{"formula": "low-density amorphous InGaZnO4 (5.24 g/cm³)", "case": "Zn atom (bonded to 4 O; 2.43 Å from the defect) at interstitial H (charge +1; as a hydroxyl; nearest metals Zn at 2.4 Å, In at 2.6 Å, In at 2.9 Å, In at 3.1 Å and Ga at 3.2 Å)", "xc": "DFT (r2SCAN)", "remark": "such values missed their lab check; a learned potential made the glass", "⁶⁷Zn NMR quadrupolar coupling parameter C_Q [MHz]": -21.2, "η (EFG)": 0.40}